Simulation summary

At the rev-vdW-DF2//r2SCAN+rVV10 level, the reaction OH(surface) + HF(g) → F(surface) + H2O(g) on hydroxylated monoclinic HfO2(001), with 7.6 bridging OH per nm², after replacing 7.6 OH per nm² by F (periodic surface cell, 1.05 nm² in area) (remark: not checked against measurements) shows an average reaction energy from zero to this coverage of -0.34 eV and a mean ΔE_rxn from 5.7 nm⁻² up to this coverage of -0.32 eV.
According to r2SCAN meta-GGA, an In atom (neighbours O at 2.07, 2.14, 2.17 and 2.30 Å; H at 1.82 Å; nearest metal Ga at 2.96 Å; 1.82 Å from the defect) at an O vacancy holding one H (charge +1; as H on metal; the missing O was bonded to 2 In and 1 Ga; nearest metals In at 2.1 Å, In at 2.2 Å, Ga at 2.9 Å, Zn at 3.8 Å and Zn at 4.1 Å) in reduced-density amorphous InGaZnO4 (ρ = 5.53 g cm⁻³) (remark: not checked against measurements; a learned potential made the glass; without the cell's charged background, about 0.2 eV higher per unit of positive charge; with the core hole its sign may differ) has an initial-state In 1s core-level binding energy shift relative to the In average in the defect-free film of 0.73 eV and a defect-induced initial-state shift in the In 1s binding energy of the same atom of 0.39 eV.
According to RPBE//rev-vdW-DF2, the reaction CH3C(O)NCH* + O* → CH3C(O)NC* + OH* on Ru(0001) has an activation barrier from reactants adsorbed at infinite separation of 1.68 eV.
At the optB88-vdW//r2SCAN+rVV10 level, the reaction FC6H4NH2 → C6H5FN* + H* (by N-H scission) on bare Mo(110) (1.12 nm² cell) (remark: r2SCAN+rVV10 missed its lab check on barriers) shows a transition-state energy relative to the adsorbed state of 0.92 eV and a ΔETS (vs. separated reactants) of -1.85 eV.